Simulation summary

compound; case; functional; remark; interatomic distance d_Na–Si from the defect Na, averaged over 4 adjacent Si atoms [Å]; total spin magnetic moment [μB]
c-Si; interstitial Na, charge +1, Td symmetry; r²SCAN; may depend on the cell's size and k-points; 2.506; 0